Simulation summary

## InGa2As2Bi (space group P3m1, trigonal)
PBE+D3(BJ) results
computed bandgap: 0.00 eV